cubic SiGe (110) with a cubic LaSe (100) overlayer / r²SCAN+rVV10 (remark: this method failed a lab check: work of separation) / work of separation: 1.60 J/m²
I-42d CdSnP2(110) on I-42d CuInSe2(110) / r²SCAN+rVV10 / work of separation: 1.38 J/m² / shortest distance across: 2.22 Å / interface dipole: -0.05 eV
NaF (001) (rock salt structure)–V (110) interface / r²SCAN+rVV10 (remark: this method failed a lab check: a work of adhesion's change between two substrates) / work of separation: 0.47 J/m² / work of adhesion (at most twice the metal's surface energy): 0.47 J/m² / contact angle: 147 degrees
Cc Cu2SnS3(010) on Cc Ga2Se3(010) / r²SCAN+rVV10 / work of separation: 1.12 J/m² / shortest distance across: 2.30 Å / interface dipole: 0.70 eV